| crystal | space group | method | result |
|---|---|---|---|
| LaInS2 | R-3m | MACE-MPA-0 (machine-learned potential) | volume 30.0 Å³/atom |
| ordered Ga0.8Al0.2N | I-4 | r2SCAN | lowest optical phonon at the zone centre (negative if imaginary) 198.3 cm⁻¹ |